Simulation summary

We ran SCAN on yttrium(II) oxide [#216] (-1% biaxial strain in the (110) plane) and found that its density of states within about 0.2 eV of the Fermi level is 0.730 states/eV per atom and its mean Fermi velocity is 4.027 10⁵ m/s.
We ran GGA-PBE on ZrWGe2 [#71] (on the lattice of ZrTaGe2) and found that its density of states within about 0.2 eV of the Fermi level is 0.646 states/eV per atom and its mean Fermi velocity is 5.168 10⁵ m/s.